Computed values

Crystal & System & Theory & Remark & Result \\
\hline
H-covered Ge(001)-2×1 & reaction GeCl2(g) + H* → GeHCl2* (insertion in a surface bond) at a surface Ge atom, 2.56 nm² cell & transition-state theory on HSE06-D3(BJ)//r2SCAN+rVV10 & not checked against measurements & log10 of the rate in s⁻¹ per unoccupied site for gas-phase reactant at 1 Torr crossing the barrier at 300 °C -2.2; log10 of the rate in s⁻¹ per unoccupied site for gas-phase reactant at 1 Torr crossing the barrier at 400 °C -1.6; log10 of the rate in s⁻¹ per unoccupied site for gas-phase reactant at 1 Torr crossing the barrier at 500 °C -1.2; log k (base 10, s⁻¹) referenced to the adsorbed state, T = 300 °C 2.1; log k (base 10, s⁻¹) referenced to the adsorbed state, T = 400 °C 3.7; log k (base 10, s⁻¹) referenced to the adsorbed state, T = 500 °C 4.9 \\
α-cristobalite SiO2(101) with a single-silanol density of 4.9 nm⁻² & reaction O-BCl(OH)* + H2O → O-B(OH)2* + HCl (co-reactant's ligand exchange; following O-H* + BCl3 → O-BCl2* + HCl and then O-BCl2* + H2O → O-BCl(OH)* + HCl; the grafted B is bonded to one O of the surface), periodic cell with a 1.63 nm² cross section & transition-state theory on HSE06-D3(BJ)//r2SCAN+rVV10 with a CCSD(T) cluster correction & r2SCAN+rVV10 missed its lab check on barriers & log10 of the gas-surface reaction rate per available site (s⁻¹) at a reactant partial pressure of 1 Torr and 100 °C 2.3; log10 of the gas-surface reaction rate per available site (s⁻¹) at a reactant partial pressure of 1 Torr and 200 °C 2.0; log10 of the gas-surface reaction rate per available site (s⁻¹) at a reactant partial pressure of 1 Torr and 300 °C 1.9; log10 of the gas-surface reaction rate per available site (s⁻¹) at a reactant partial pressure of 1 Torr and 400 °C 1.8; decadic logarithm of the unimolecular rate constant (s⁻¹) for reaction of the adsorbed complex at 100 °C 4.3; decadic logarithm of the unimolecular rate constant (s⁻¹) for reaction of the adsorbed complex at 200 °C 5.9 \\